First-principles data

| Formula | Case | Method | Remark | Result |
|---|---|---|---|---|
| hydroxylated monoclinic ZrO2(-111), with 4.5 bridging OH per nm², carrying the product of O-H* + RuCpEt(CO)2 → O-RuEt(CO)2* + CpH | reaction RuEt(CO)2* + H2 → RuH(CO)2* + C2H6, slab cell with a surface area of 1.33 nm² | ωB97M-V//r2SCAN+rVV10 | not checked against measurements; the reference surface relaxed to a lower form | reaction energy to the adsorbed products, relative to the separated reactants -0.89 eV; energy of the separated products relative to the separated reactants -0.48 eV; reaction energy between isolated reactants and isolated products, surface annealed -0.90 eV; E_des of the gaseous product 0.40 eV |
| bare (110) face of tungsten | Mo(CO)6 adsorbed on a full inhibitor layer of aniline (bound by aniline → C6H6N* + ½ H2; 2.7 per nm²), less one molecule per cell,, in-plane cell area 1.48 nm², pressure of the gas 10 Pa | transition-state theory on r2SCAN+rVV10 | not checked against measurements; with estimated vibrations | log10 of the equilibrium site occupancy (fraction of sites) by the intact molecule at 250 °C, neglecting reactions -9.3 |
| non-crystalline SiO2 with 4.1 surface OH groups per square nanometer | reaction O-H* + Ru(EtCp)2 → O-Ru(EtCp)* + EtCpH (Ru(EtCp)2 = bis(ethylcyclopentadienyl)ruthenium) at a full inhibitor layer of (dimethylamino)dimethyl(octyl)silane (bound by SiMe2(nOct)(NMe2) + H* → SiC10H23* + C2H7N; 2.8 per nm²), in-plane cell area 1.45 nm², pressure of the gas 10 Pa | transition-state theory on r2SCAN+rVV10 | not checked against measurements; from a constrained structure, not a true saddle; one patch of a glass that a learned potential made; the slab has a lower form; with estimated vibrations | log10 of the frequency factor for reaction of the adsorbed molecule in s⁻¹ at 250 °C 11.1; log10 of the rate constant from the adsorbed state in s⁻¹ at 250 °C -63.1 |
| NH-functionalized TiN(111) with all sites of the next N plane taken by NH | reaction N-H* + RuCp2 → N-Ru(C5H5)* + CpH (RuCp2 = bis(cyclopentadienyl)ruthenium), in-plane cell area 0.93 nm², pressure of the gas 10 Pa | transition-state theory on optB88-vdW//r2SCAN+rVV10 | r2SCAN+rVV10 missed its lab check on sticking probabilities | Ea(from adsorbed state, 250 °C) in the Arrhenius rate law 2.84 eV; log10 of the rate constant from the adsorbed state in s⁻¹ at 250 °C -13.7; log10 of the reverse rate constant in s⁻¹ at 250 °C 7.1; log10 of the reaction probability at 250 °C -24.5 |
| bare (111) face of iridium | reaction HfCl4 → HfCl3* + Cl* at a full inhibitor layer of aniline (bound by aniline → aniline*; 1.3 per nm²), slab cell with a surface area of 1.59 nm² | optB88-vdW//r2SCAN+rVV10 | not checked against measurements | ΔETS (vs. separated reactants) -2.17 eV; activation barrier relative to the adsorbed state 0.35 eV; TS energy on the inhibited surface relative to that on the uninhibited surface, each at its best site -0.87 eV; reaction energy to the adsorbed products, relative to the separated reactants -2.59 eV |
| (0001) facet of hexagonal La2O3 bearing 10.0 hydroxyl (OH) groups per square nanometer | reaction HfCl4 → HfCl3* + Cl* at a full inhibitor layer of aniline (bound by aniline + OH* → C6H6N* + H2O; 3.3 per nm²), slab cell with a surface area of 1.20 nm² | optB88-vdW//r2SCAN+rVV10 | not checked against measurements; from a constrained structure, not a true saddle; other bonds change too; the slab has a lower form; the surface has many forms, and lower ones may exist; the top may be a constrained point on the way into the layer | ΔETS (vs. separated reactants) -0.06 eV; TS energy on the inhibited surface relative to that on the uninhibited surface, each at its best site 2.85 eV |
| non-crystalline Al2O3 with 7.2 surface OH groups per square nanometer | reaction O-[C4H12NSi]* + MoO2(acac)2 → O-MoO(acac)2(O[C4H12NSi])* (MoO2(acac)2 = bis(acetylacetonato)dioxomolybdenum) at a full inhibitor layer of bis(dimethylamino)dimethylsilane (bound by SiMe2(NMe2)2 + H* → SiC4H12N* + C2H7N; 1.8 per nm²), less one molecule per cell,, slab cell with a surface area of 1.11 nm² | HSE06-D3(BJ)//r2SCAN+rVV10 | not checked against measurements; one patch of a glass that a learned potential made; the slab has a lower form | reaction energy to the adsorbed products, relative to the separated reactants -1.11 eV |
| model Ru native oxide: disordered RuO2 overlayer on Ru(0001), 3.8 OH per nm² | reaction [C4H9S]* + MoCl5 → Cl* + [C4H9S]MoCl4 at a full inhibitor layer of butanethiol (bound by BuSH + OH* → C4H9S* + H2O; 3.8 per nm²), less one molecule per cell,, slab cell with a surface area of 1.57 nm² | r2SCAN+rVV10 | not checked against measurements; its electronic state is in doubt; one patch of a glass that a learned potential made; the reference layer relaxed to a lower form | energy of the separated products relative to the separated reactants 0.36 eV |
| pristine NiSi(010) in the Pnma setting, where b is the smallest lattice parameter | bis(ethylcyclopentadienyl)ruthenium adsorbed on a full inhibitor layer of butanethiol (bound by BuSH → C4H9S* + H*; 4.4 per nm²), less one molecule per cell,, slab cell with a surface area of 1.13 nm² | rev-vdW-DF2//r2SCAN+rVV10 | not checked against measurements; a better pose may have been missed; the reference layer relaxed to a lower form; the slab has a lower form | molecular E_ads, negative for exothermic adsorption -0.57 eV |
| non-crystalline HfO2 with 6.7 surface OH groups per square nanometer | dichlorodimethylsilane adsorbed, slab cell with a surface area of 1.19 nm² | HSE06-D3(BJ)//r2SCAN+rVV10 | not checked against measurements; includes a rearrangement of the surface; one patch of a glass that a learned potential made; the adsorbed molecule has a nearly broken bond | molecular E_ads, negative for exothermic adsorption -1.02 eV |
| bare (111) face of copper | reaction HfCl4 → HfCl4* (between the inhibitors) at a full inhibitor layer of p-toluidine (bound by toluidine → C7H8N* + ½ H2; 4.0 per nm²), less one molecule per cell,, slab cell with a surface area of 1.48 nm² | r2SCAN+rVV10 | not checked against measurements; the inhibitors move aside, over an unknown barrier | reaction energy to the adsorbed products, relative to the separated reactants -1.83 eV |
| β-Si3N4(0001) with 6.0 OH and 6.0 NH per nm², carrying the product of O-H* + RuCp2 → O-Ru(C5H5)* + CpH | reaction Ru(C5H5)* + H2 → RuH(C5H5)* + H* (with that H on an atom that held the fragment), in-plane cell area 1.50 nm², pressure of the gas 10 Pa | transition-state theory on r2SCAN+rVV10 | not checked against measurements; a higher saddle may lie on the way; an unconfirmed saddle; from a constrained structure, not a true saddle; the slab has a lower form | Ea(from adsorbed state, 250 °C) in the Arrhenius rate law 0.94 eV; log10 of the frequency factor for reaction of the adsorbed molecule in s⁻¹ at 250 °C 12.7; log10 of the rate constant from the adsorbed state in s⁻¹ at 250 °C 3.7; log10 of the reverse rate constant in s⁻¹ at 250 °C 8.7; log10 of the forward turnover frequency in s⁻¹ at 250 °C, neglecting the reverse reaction -1.9 |
| Si(100)-(2×1), with one H on each dimer atom, carrying the product of Ru(PhEt)(Et-chd) → Ru(PhEt)* + Et-chd | reaction RuH(PhEt)* + H2 → RuH(H2)* + PhEt, 1.18 nm² cell | HSE06-D3(BJ)//r2SCAN+rVV10 | not checked against measurements; the precursor's own reaction is doubtful | energy of the separated products relative to the separated reactants 1.71 eV |
| bare (110) face of molybdenum | reaction [C12H28NSi]* + MoO2Cl2 → Cl* + [C12H28NSi]MoO2Cl* at a full inhibitor layer of (dimethylamino)dimethyl(octyl)silane (bound by SiMe2(nOct)(NMe2) → SiC12H28N* + ½ H2; 2.6 per nm²), in-plane cell area 1.54 nm², pressure of the gas 10 Pa | transition-state theory on optB88-vdW//r2SCAN+rVV10 | not checked against measurements; from a constrained structure, not a true saddle; the adsorbed precursor is ionized, so this holds only at about one per cell; the top may be a constrained point on the way into the layer; with estimated vibrations | log10 of the rate constant from the adsorbed state in s⁻¹ at 400 °C 0.0 |
| wurtzite CoO(0001) with 5.7 bridging OH per nm² (a model of native cobalt oxide) | MoO2Cl2 adsorbed on a full inhibitor layer of butylphosphonic acid (bound by BuPO3H2 → PC4H10O3* + H*; 2.8 per nm²), less one molecule per cell,, slab cell with a surface area of 1.40 nm² | transition-state theory on rev-vdW-DF2//r2SCAN+rVV10 | not checked against measurements; this method nearly closes the oxide's gap; with estimated vibrations | Arrhenius activation energy Ea,des for desorption of the intact molecule, T = 400 °C 1.76 eV; log10(k_des/s⁻¹) for molecular desorption at 250 °C 0.8; log10(k_des/s⁻¹) for molecular desorption at 400 °C 4.6; log10(k_des/s⁻¹) for molecular desorption at 550 °C 7.0 |
| bare Ru(0001) | reaction C3H7O* + H2O → iPrOH + OH* at a full inhibitor layer of isopropanol (bound by iPrOH → C3H7O* + ½ H2; 3.8 per nm²), 1.57 nm² cell | RPBE//r2SCAN+rVV10 | r2SCAN+rVV10 missed its lab check on layers' densities and losses; a lower path may exist; a structure isn't fully relaxed | ΔETS (vs. separated reactants) 0.68 eV |